First-principles data

reaction Ir(EtCp)(chd)* → Ir(cyclo[CH2CHCHCHCHCH])(EtCp)* + H* on Ir(211) precovered with 7.7 NH per nm², 1.82 nm² cell, chd: 1,3-cyclohexadiene | harmonic transition-state theory on RPBE//rev-vdW-DF2 (remark: may be too fast, as any rise to the separated fragments isn't counted) | log10 of the reaction probability per collision from the gas (300 °C, if the layer doesn't block it): -32.6
decomposition of adsorbed CH3OH to adsorbed CH3 and adsorbed OH on Mo(321) with 7.2 preadsorbed Cl atoms per nm², surface cell area 1.11 nm² | harmonic transition-state theory on optB88-vdW//rev-vdW-DF2 (remark: the same calculation in rev-vdW-DF2 missed its lab check on clean surfaces' barriers; any barrier to entering the layer is left out) | log10 of the reaction probability per collision from the gas (300 °C, if the layer doesn't block it): -2.0
reaction of 1,3-cyclohexadiene (chd*) to cyclo[CH2CHCHCHCHCH]* + H* on Cl-covered Ru(0001) with 5.9 Cl per nm², 1.02 nm² cell, chd: 1,3-cyclohexadiene | harmonic transition-state theory on optB88-vdW//rev-vdW-DF2 (remark: the same calculation in rev-vdW-DF2 missed its lab check on clean surfaces' barriers; any barrier to entering the layer is left out) | log10 of the reaction probability per collision from the gas (300 °C, if the layer doesn't block it): 0.0
bond scission in Si3H8* to give SiH3SiH2* and SiH3* on Si-terminated NbSi2(10-12) with a pre-existing Br adlayer of 6.5 atoms per nm², surface cell area 1.53 nm² | harmonic transition-state theory on rev-vdW-DF2 (remark: this method missed its lab check on clean surfaces' barriers; the surface itself rearranges; the layer rearranges into a higher form than its reference, and a lower one may exist; only an estimate, as no saddle converged) | log10 of the reaction probability per collision from the gas (300 °C, if the layer doesn't block it): -22.1